First-principles data

compound, system, functional, remark, result
amorphous InGaZnO₄ cooled from the melt at 3 K/ps, "O atom (bonded to 2 In and 2 Ga; 2.79 Å from the defect) at interstitial H (charge -1; as H on metal; nearest metals In at 1.8 Å, Ga at 1.9 Å, Ga at 2.5 Å, Ga at 2.8 Å and In at 3.8 Å)", r²SCAN, such values missed their lab check; a learned potential made the glass; usually not the lowest form at this charge; includes a lasting rearrangement of the glass, C_Q(¹⁷O) -3.81 MHz; EFG asymmetry parameter η 0.38
amorphous HfO₂ with 6.7×10¹⁴ OH/cm², "bis(ethylcyclopentadienyl)ruthenium adsorbed on a full inhibitor layer of trimethoxy(propyl)silane (bound by Si(nPr)(OMe)3 + H* → SiC5H13O2* + CH4O; 2.5 per nm²), 1.19 nm² cell, gas at 10 Pa", transition-state theory on HSE06-D3(BJ)//r²SCAN+rVV10, not checked against measurements; one patch of a glass that a learned potential made; with estimated vibrations, "log₁₀ of the equilibrium fractional surface coverage of the undissociated molecule at 250 °C, reactions excluded -8.1"
"initially bare Si0.5Ge0.5(100), with buckled dimers (p(2×2)), after adsorbing 6.5 HF per nm²", 1.23 nm² cell, r²SCAN+rVV10, "a rebuilt layer, which a real surface needn't reach; from a provisional projection; one random arrangement of the alloy", "mean ICOHP for F-Si pairs where the added F binds to 1 Si -8.60 eV; mean ICOBI per F–Si bond, added F with 1 Si neighbours 0.68"
a-In–Ga–Zn–O with cation ratio In:Ga:Zn = 3:1:2, "H atom (neighbours Ga at 1.67 Å (which has 3 O), In at 2.09 Å (4 O), In at 2.43 Å (5 O); nearest O at 2.52 and 2.60 Å) at an O vacancy holding one H (charge 0; as H on metal; the missing O was bonded to 3 In and 1 Ga; nearest metals In at 2.0 Å, Ga at 2.1 Å, In at 2.2 Å, In at 2.3 Å and Zn at 3.2 Å)", LAK on r²SCAN geometries, a learned potential made the glass; it may ionize in a larger cell; this form is never the stable one in HSE06, site-projected s spin magnetisation (PAW sphere) 0.023 electrons